formula	symmetry	system	functional	average outward displacement of the defect's nearest neighbors [angstrom]	greatest distance moved by any host atom [angstrom]
ZrTi3O8	Pm	neutral O vacancy (site 8 of 8), 24-atom cell	r2SCAN	0.012	0.207